two-atom system of uncharged He and Ru in free space, lowest state found, referenced to the free atoms by scalar-relativistic MP2 (remark: not checked against measurements) -> interaction energy ΔE_int at 2.4 Å 0.208 eV, interaction energy ΔE_int at 2.6 Å 0.130 eV, interaction energy ΔE_int at 2.8 Å 0.078 eV, interaction energy ΔE_int at 3 Å 0.045 eV
SnO2 (P42/mnm) with Nb on 2.08% of the Sn sites (5.7×10²⁰ cm⁻³), periodic array of neutral dopants, at the undoped r2SCAN lattice, no spin-orbit coupling by r2SCAN (remark: the same calculation in HSE06 missed its lab check; dopant states pin the Fermi level, so the carrier count is an estimate) -> Fermi level relative to the valence band maximum 2.665 eV, blue shift of the absorption edge 0.997 eV, optical effective mass of the conduction electrons 0.345 mₑ, ħω_p 1.42 eV
O vacancy near the (11-20)-oriented 4H-SiC/SiO2 interface, a-SiO2 side of interface 1, d = 0.6 Å by HSE06 (remark: one site in one model; shallow levels aren't counted) -> stable charge state at the VBM of 4H-SiC 2 e, q(E_F = E_C), 4H-SiC 0.00 e
gaseous RuS, name: ruthenium monosulfide by ωB97X-D3(BJ) -> net Hirshfeld charge on the Ru atom 0.32 e, net Hirshfeld charge on the S atom -0.32 e, Hirshfeld spin population on the Ru atom 3.14, Hirshfeld spin population on the S atom 0.86